Calculated properties

crystal & symmetry & system & theory & remark & result \\
\hline
cassiterite (SnO$_{2}$) & - & zinc-vacancy pair ($\mathrm{Zn_{Sn}}$–$\mathrm{V_{O}}$), minimum-energy configuration at every charge state & HSE06 hybrid DFT & the supercell may bias an open shell's anisotropy; not checked against measurements & lowest principal elastic dipole moment at charge +1 and E$_{F}$ = E$_{v}$ (positive sign: defect expands the lattice) -9.7 eV; middle of the three eigenvalues of the elastic dipole P, charge state q = +1, Fermi level pinned at the VBM, P > 0 for expansion 2.6 eV; maximum eigenvalue of the elastic dipole tensor P$_{ij}$ for q = +1 and E$_{F}$ = E$_{VBM}$ (positive = expansive) 15.4 eV \\
cubic InAl$_{3}$As$_{4}$ & P$\bar{4}$3m & tin replacing arsenic, chemically ordered alloy & HSE06 hybrid DFT & not checked against measurements & (+/0) donor level above the valence band 0.27 eV; (+/0) donor level below the conduction band 1.88 eV; (0/-) acceptor level above the valence band 0.71 eV; (0/-) acceptor level below the conduction band 1.44 eV \\